| Compound | Case | Functional | Remark | Base-10 logarithm of the forward rate per unoccupied site in s⁻¹, from the gas at 1 Torr, 25 °C | Base-10 logarithm of the forward rate per unoccupied site in s⁻¹, from the gas at 1 Torr, 250 °C | Base-10 logarithm of the forward rate per unoccupied site in s⁻¹, from the gas at 1 Torr, 600 °C | log10(k/s⁻¹) from the adsorbed state at 25 °C | log10(k/s⁻¹) from the adsorbed state at 250 °C | log10(k/s⁻¹) from the adsorbed state at 600 °C |
|---|---|---|---|---|---|---|---|---|---|
| (2×1)-reconstructed Si(100) carrying one H on every dimer atom | etch step Cl2(g) → Cl (on a further Si and a further Si) + Cl (on a further Si), with the surface's Si-Si parted (the first reaction of Cl2 near the Si-Si back bond of (*Si)SiCl3; once the site has reacted with 2 HCl), 1.18 nm² cell | transition-state theory on HSE06-D3(BJ)//r²SCAN+rVV10 | r2SCAN+rVV10 missed its lab check on barriers; a lower path may exist; another bond may react more easily | -3.7 | -1.1 | 0.5 | 1.6 | 6.0 | 8.3 |